tetragonal CaIrPdGa2 in No. 129 | r²SCAN | Pd quadrupolar coupling magnitude: 99.7 MHz | highest zero-field quadrupole resonance frequency of the Pd nuclei: 29.9 MHz
KBaNbS4 in Pnma | r²SCAN+rVV10 | Ba quadrupolar coupling magnitude: 42.4 MHz | highest zero-field quadrupole resonance frequency of the Ba nuclei: 24.3 MHz | principal component of the electric field gradient at the niobium site: -1.64 ×10²¹ V/m² | (V_xx − V_yy)/V_zz at the Nb site: 0.90 | Nb quadrupolar coupling magnitude: 12.7 MHz | highest zero-field quadrupole resonance frequency of the Nb nuclei: 1.96 MHz
monoclinic HgSbI in No. 12 | r²SCAN+rVV10 | I quadrupolar coupling magnitude: 355 MHz | highest zero-field quadrupole resonance frequency of the I nuclei: 107 MHz
tetragonal CsRb2SiF7 in No. 127 | r²SCAN | Rb quadrupolar coupling magnitude: 3.33 MHz | highest zero-field quadrupole resonance frequency of the Rb nuclei: 1.76 MHz | principal component of the electric field gradient at the silicon site: -0.43 ×10²¹ V/m² | (V_xx − V_yy)/V_zz at the Si site: 0.55
tetragonal Li2SrPbO4 in No. 121 | r²SCAN | O quadrupolar coupling magnitude: 7.03 MHz | highest zero-field quadrupole resonance frequency of the O nuclei: 2.11 MHz
tetragonal Ni3CuZn4 in No. 139 | r²SCAN | Zn quadrupolar coupling magnitude: 5.24 MHz | highest zero-field quadrupole resonance frequency of the Zn nuclei: 1.41 MHz
trigonal KCoTeO6 in No. 149 | r²SCAN+U | Co quadrupolar coupling magnitude: 160 MHz | highest zero-field quadrupole resonance frequency of the Co nuclei: 34.2 MHz | principal component of the electric field gradient at the tellurium site: 3.70 ×10²¹ V/m² | (V_xx − V_yy)/V_zz at the Te site: 0.00 | principal component of the electric field gradient at the oxygen site: -10.5 ×10²¹ V/m² | (V_xx − V_yy)/V_zz at the O site: 0.89
orthorhombic VPdSi in No. 62 | r²SCAN | Pd quadrupolar coupling magnitude: 20.4 MHz | highest zero-field quadrupole resonance frequency of the Pd nuclei: 6.04 MHz | principal component of the electric field gradient at the silicon site: 1.30 ×10²¹ V/m² | (V_xx − V_yy)/V_zz at the Si site: 0.36
NbCuAuZn in P4mm | r²SCAN | Cu quadrupolar coupling magnitude: 1.70 MHz | highest zero-field quadrupole resonance frequency of the Cu nuclei: 0.852 MHz | principal component of the electric field gradient at the zinc site: -0.87 ×10²¹ V/m² | (V_xx − V_yy)/V_zz at the Zn site: 0.00 | Zn quadrupolar coupling magnitude: 2.57 MHz | highest zero-field quadrupole resonance frequency of the Zn nuclei: 0.770 MHz
Cs3SrIn3I8 in R-3m | r²SCAN+rVV10 | Sr quadrupolar coupling magnitude: 4.57 MHz | highest zero-field quadrupole resonance frequency of the Sr nuclei: 0.762 MHz | principal component of the electric field gradient at the indium site: 1.02 ×10²¹ V/m² | (V_xx − V_yy)/V_zz at the In site: 0.37 | In quadrupolar coupling magnitude: 19.1 MHz | highest zero-field quadrupole resonance frequency of the In nuclei: 3.15 MHz
HfNb2Ga in Cmcm | r²SCAN | Ga quadrupolar coupling magnitude: 21.2 MHz | highest zero-field quadrupole resonance frequency of the Ga nuclei: 10.8 MHz
tetragonal ordered Hf0.5Zr1.5Sb in No. 115 | r²SCAN | Sb quadrupolar coupling magnitude: 27.7 MHz | highest zero-field quadrupole resonance frequency of the Sb nuclei: 7.62 MHz